First-principles data

Task: estimate the GGA-PBE result for PbFCl (P6₃/mmc).
Answer: harmonic mean of the directional hole effective masses 1.058 m0